Simulation summary

With HSE06 on r²SCAN+rVV10 geometries, we obtain for antipolar orthorhombic (Pbca) Hf0.5Zr0.5O2 with Al on 12.5% of the cation sites and compensating vacancies on 3.12% of the O sites (clamped to the polar phase's (111) plane at -2% biaxial strain, in its own lowest orientation, one quasi-random Hf14Zr14Al4O62 cell) (remark: not checked against measurements; the monoclinic phase is strongly distorted) an E_rel (reference: monoclinic film) of 47.1 meV per formula unit.

Calculations on P42/nmc tetragonal ZrO₂, Ga on 12.5% of cation sites, compensating O vacancies on 3.12% of O sites (clamped to the polar phase's (001) plane at -2% biaxial strain, in its own lowest orientation, one quasi-random Zr28Ga4O62 cell) with HSE06 on r²SCAN+rVV10 geometries (remark: the same calculation in r2SCAN+rVV10 missed its lab check; the tetragonal cell is distorted, and is tetragonal only on average) yield an E_rel (reference: monoclinic film) of 10.0 meV per formula unit.

Calculations on tetragonal (P42/nmc) HfO₂ co-doped with 6.25 at.% Al and 6.25 at.% Ta (cation basis) (clamped to the polar phase's (001) plane at +2% biaxial strain, in its own lowest orientation, one quasi-random Hf28Al2Ta2O64 cell) with DFT (PBEsol) (remark: the same calculation in r2SCAN+rVV10 missed its lab check; the tetragonal cell is distorted, and is tetragonal only on average) yield an E_rel (reference: monoclinic film) of 101.5 meV per formula unit.

Calculations on tetragonal (P42/nmc) ZrO2 with La on 12.5% of the cation sites and compensating vacancies on 3.12% of the O sites (clamped to the polar phase's (001) plane at -2% biaxial strain, in its own lowest orientation, one quasi-random Zr28La4O62 cell) with DFT-LDA (remark: the same calculation in r2SCAN+rVV10 missed its lab check) yield an E_rel (reference: monoclinic film) of -99.4 meV per formula unit.